Within r2SCAN+rVV10, a (11-20)-oriented surface of barium hexafluoronickelate(IV) [R-3m, No. 166] (d_slab = 11.0 Å) is found to have an ionization energy of 8.9 eV.

A (11-20)-oriented surface of lead tin oxide Pb3SnO6 [R-3, No. 148] (d_slab = 8.9 Å) was studied in DFT (LDA) (remark: doubtful: it includes the strain energy of another functional's geometry), where its γ_surf equals 0.9 J m⁻².

As at the P position (AsP) in IrPTe [Pca2_1, No. 29] (site fraction 1/8) was studied in r2SCAN+D3(BJ), where its energy of substitution equals 0.3 eV.

A (100)-oriented surface of tantalum niobium carbide TaNb2C3 [P4/nmm, No. 129] (d_slab = 6.3 Å) was studied in DFT-r2SCAN, where its density of electronic states g(E) within roughly 0.2 eV on either side of the Fermi level equals 0.408 states/eV per atom.

Within PBEsol+DMFT, the Co-Ni compound CoNi [R-3m, No. 166] is found to have a largest lasting magnetic moment of any d shell in the paramagnetic regime of 0.833 μ_B and a largest instantaneous d-shell moment m_inst of 1.636 μ_B.

A (100)-oriented surface of Pu-Pt-In compound Pu2Pt2In [P4/mbm, No. 127] (d_slab = 3.8 Å) was studied in r2SCAN+SOC (remark: not the ground state; doubtful: it includes the strain energy of another functional's geometry), where its γ_surf equals 1.3 J m⁻².

Within DFT-PBEsol, a neutral Nb monovacancy (VNb) in Nb-Pt-Au compound Nb2Pt9Au [P4/mmm, No. 123] (calculated in a cell of 24 atoms) is found to have a density of electronic states g(E) within roughly 0.4 eV on either side of the Fermi level of 0.764 states/eV per atom.

the lead telluride PbTe3 [P4/mmm, No. 123] was studied in PET-MAD-S 1.6 (machine-learned potential), where its V/N equals 34 Å³ per atom.

Within r2SCAN+D3(BJ), an ultrathin sheet of SbAt3 [R-3, No. 148] (2-layer) is found to have an ionization energy of 5.8 eV.

Within SevenNet-0 (machine-learned potential), a neutral Ti antisite on the Al site (TiAl) (next to 8 Al, 2 Ti and 2 W) in Ti-Nb-W-Al compound TiNb2WAl12 [Cmm2, No. 35] (48-atom supercell, referenced to the pure elements) is found to have a defect formation energy of 0.0 eV.

La4AgPdNi6As8 [I-42m, No. 121] was studied in TM (remark: doubtful: it includes the strain energy of another functional's geometry), where its formation energy from the elements equals -0.9 eV/atom.

Within mTASK, a film, in (110) orientation, of Hf-Pd-In compound HfPd2In (about 10 Å thick, with aluminum in place of the outermost indium) is found to have a workfunction of 3.7 eV.

A neutral Fe antisite on the Pt site (FePt) in Fe-Rh-Pt compound FeRh2Pt [P4/mmm, No. 123] (calculated in a cell of 32 atoms) was studied in BEEF-vdW, where its density of electronic states g(E) within roughly 0.4 eV on either side of the Fermi level equals 1.013 states/eV per atom, its degree of spin polarisation around EF equals 0.12 %, its total spin magnetic moment of the cell equals 34.36 μ_B and its largest on-site spin moment equals 3.115 μ_B.

Al at the Pd position (AlPd) (next to 4 Co, 5 Ni and 3 Pd) in Co-Pd-Ni compound Co2Pd3Ni3 [Cm, No. 8] (site fraction 1/9) was studied in DFT-PBEsol, where its length of lattice vector a equals 11.02 Å, its b equals 2.595 Å, its unit-cell parameter c equals 8.589 Å, its average nearest-neighbor distance at the 12-coordinate dopant site equals 2.560 Å and its relative change in mean atomic volume equals -0.801 %.

Mg2Sn3GeO6 [Cm] was studied in r2SCANh, where its theoretical energy gap equals 2.6 eV.

the lanthanum zirconium telluride LaZrTe3 [C2/m, No. 12] was studied in DFT-PBEsol, where its Debye characteristic temperature from elastic data equals 230.4 K.

the hafnium platinum phosphide Hf6PtP2 [P-62m, No. 189] was studied in DFT-PBEsol, where its frequency of the lowest Γ-point optical mode (negative values denote imaginary frequencies) equals 80.58 1/cm.

Within DFT (LDA), the (110) surface of YZr2Ga [Cmcm] (8.3 Å film) (remark: doubtful: it includes the strain energy of another functional's geometry) is found to have a γ_surf of 1.7 J m⁻².

Within r2SCAN+D3(BJ), S at the O position (SO) (6-fold site) in antiferrodistortive strontium titanate (site fraction 1/24) is found to have an energy of substitution of 4.4 eV.

Within DFT-r2SCAN, ordered Zr0.25Ti0.75N [I4/mmm, No. 139] is found to have a formation energy from the elements of -1.9 eV/atom.

Within mTASK, the (100) surface of LaRuFeP2 [I-4m2] (9.8 Å film) is found to have a workfunction of 3.7 eV.

Within DFT-PBEsol, a neutral P vacancy (site 4 of 4) in Fe3CoP4 [Pm] (32-atom cell, from the pure elements) is found to have a defect formation energy of 3.6 eV.

A (10-10)-oriented surface of Fe-Co-Ga compound Fe2Co3Ga [P-3m1, No. 164] (d_slab = 6.9 Å) was studied in DFT-r2SCAN (remark: doubtful), where its degree of spin polarisation around EF equals -1.30 %.

NaCaClBr2 [Cmcm, No. 63] was studied in HSEsol, where its theoretical energy gap equals 5.3 eV.

An ultrathin sheet of CuC4N2H4Cl2 was studied in PBEsol+DMFT, where its largest lasting magnetic moment of any d shell in the paramagnetic regime equals 0.748 μ_B and its largest instantaneous d-shell moment m_inst equals 0.882 μ_B.

V2NAs [P63/mmc] was studied in DFT-PBEsol, where its B0 equals 224 GPa.

Within PET-MAD-S 1.6 (machine-learned potential), a (11-20)-oriented surface of scandium tantalum nitride ScTaN2 [P6_3/mmc, No. 194] (d_slab = 7.6 Å) is found to have a γ_surf of 3.1 J m⁻².

A neutral Ge vacancy (site 2 of 7) in Sn5Ge7 [P3m1] (36-atom cell) was studied in DFT-r2SCAN, where its mean outward displacement of first-shell atoms from the defect site equals -0.516 Å and its largest host-atom relaxation distance equals 2.171 Å.

A neutral interstitial N atom (N_i) in Ti-In compound Ti3In [Fm-3m, No. 225] (calculated in a cell of 32 atoms) was studied in DFT-HSE06 (remark: doubtful), where its total spin magnetic moment of the cell equals 20.78 μ_B.

Within DFT-r2SCAN, La4GePTe2 [P2/m] is found to have a length of lattice vector a of 7.690 Å, a b of 4.447 Å and a unit-cell parameter c of 7.896 Å.

Within DFT-r2SCAN, PbTi3O7 [P21/m] is found to have a formation energy from the elements of -3.0 eV/atom.

lead metastannate [C2/m, No. 12] was studied in DFT-PBEsol, where its lowest photon energy hν with α ≥ 10 μm⁻¹ equals 2.758 eV, its power reflection coefficient at 589 nm equals 21.66 %, its optical constant n at 589 nm equals 2.740, its Im(ñ) at 589 nm equals 0.045, its optical constant n at 193 nm equals 2.208 and its Im(ñ) at 193 nm equals 1.454.